DFT results

* Ba3PdAu in Amm2, no. 38: r2SCAN meta-GGA lightness in the CIE L*a*b* color space 72, CIELAB a* -2, b* coordinate in CIELAB colour space 16, C*ab 16
* Sc2Ir5GeB2 in P4/mbm, no. 127: r2SCAN meta-GGA lightness in the CIE L*a*b* color space 75, CIELAB a* -2, b* coordinate in CIELAB colour space -1, C*ab 2
* Hf2Ir3Al9 in Cmcm, no. 63: r2SCAN meta-GGA lightness in the CIE L*a*b* color space 78, CIELAB a* 1, b* coordinate in CIELAB colour space 3, C*ab 3
* LaHfRh2 in P4/mmm, no. 123: r2SCAN meta-GGA lightness in the CIE L*a*b* color space 78, CIELAB a* -1, b* coordinate in CIELAB colour space 10, C*ab 10
* PtGeTe4 in C2/m, no. 12: r²SCAN+rVV10 lightness in the CIE L*a*b* color space 85, CIELAB a* 0.00, b* coordinate in CIELAB colour space 2, C*ab 2
* Y2RuZn6 in P-3m1, no. 164: r2SCAN meta-GGA lightness in the CIE L*a*b* color space 82, CIELAB a* -2, b* coordinate in CIELAB colour space 0.00, C*ab 2
* Ca2ScZrBi4 in P2/m, no. 10: r²SCAN+rVV10 lightness in the CIE L*a*b* color space 65, CIELAB a* 4, b* coordinate in CIELAB colour space 0.00, C*ab 4
* Ac4AlTe3 in Pm-3m, no. 221: r²SCAN+rVV10 lightness in the CIE L*a*b* color space 63, CIELAB a* 3, b* coordinate in CIELAB colour space 9, C*ab 9
* Sr2Ag4InBi3 in P-4m2, no. 115: r²SCAN+rVV10 lightness in the CIE L*a*b* color space 70, CIELAB a* 2, b* coordinate in CIELAB colour space 0.00, C*ab 2
* Ca2CuSi in Amm2, no. 38: r2SCAN meta-GGA lightness in the CIE L*a*b* color space 73, CIELAB a* 0.00, b* coordinate in CIELAB colour space 9, C*ab 9
* Sr2Pd3CuSi4 in P-4m2, no. 115: r2SCAN meta-GGA lightness in the CIE L*a*b* color space 84, CIELAB a* -1, b* coordinate in CIELAB colour space 15, C*ab 15
* Li17Ag3Sn6 in P31m: r2SCAN meta-GGA lightness in the CIE L*a*b* color space 71, CIELAB a* 3, b* coordinate in CIELAB colour space -2, C*ab 4
* Y2Ru3Pd in R-3m: r2SCAN meta-GGA lightness in the CIE L*a*b* color space 86, CIELAB a* -3, b* coordinate in CIELAB colour space 6, C*ab 7
* Pt9Al2Sb in P4/mmm, no. 123: r2SCAN meta-GGA lightness in the CIE L*a*b* color space 83, CIELAB a* -2, b* coordinate in CIELAB colour space 1, C*ab 2
* SrAu9Sn2 in R-3m, no. 166: r2SCAN meta-GGA lightness in the CIE L*a*b* color space 80, CIELAB a* 5, b* coordinate in CIELAB colour space 1, C*ab 5
* La6Mg23Se in Fm-3m, no. 225: r2SCAN meta-GGA lightness in the CIE L*a*b* color space 86, CIELAB a* 0.00, b* coordinate in CIELAB colour space 7, C*ab 7
* Mg2NiRuAs2 in Ibam: r2SCAN meta-GGA lightness in the CIE L*a*b* color space 65, CIELAB a* 2, b* coordinate in CIELAB colour space -5, C*ab 5
* Zr3InN in Pmmm: r2SCAN meta-GGA lightness in the CIE L*a*b* color space 77, CIELAB a* 1, b* coordinate in CIELAB colour space 2, C*ab 2
* HfZr2Au6 in C2/m, no. 12: r2SCAN meta-GGA lightness in the CIE L*a*b* color space 76, CIELAB a* -1, b* coordinate in CIELAB colour space 4, C*ab 4
* Mg5Au3 in I4/mcm, no. 140: r2SCAN meta-GGA lightness in the CIE L*a*b* color space 90, CIELAB a* 2, b* coordinate in CIELAB colour space 0.00, C*ab 2
* Mg2HfIn in P4/mmm: r2SCAN meta-GGA lightness in the CIE L*a*b* color space 79, CIELAB a* -3, b* coordinate in CIELAB colour space 3, C*ab 4
* LaTa4N6 in Cmcm, no. 63: r2SCAN meta-GGA lightness in the CIE L*a*b* color space 78, CIELAB a* 0.00, b* coordinate in CIELAB colour space 19, C*ab 19
* MnBe2 in P6_3/mmc, no. 194: r2SCAN meta-GGA lightness in the CIE L*a*b* color space 77, CIELAB a* 1, b* coordinate in CIELAB colour space 2, C*ab 2
* La2Rh4ZnP3 in P-4m2, no. 115: r2SCAN meta-GGA lightness in the CIE L*a*b* color space 74, CIELAB a* 3, b* coordinate in CIELAB colour space 2, C*ab 3